DFT results

At the PET-MAD-S 1.6 (machine-learned potential) level, W2MoS3O6 [Cmmm] shows a shear modulus (Hill average) of 76.84 GPa, a Young's modulus (Hill average) of 191.2 GPa and a highest zone-centre vibration of the computed cell of 804.8 cm⁻¹.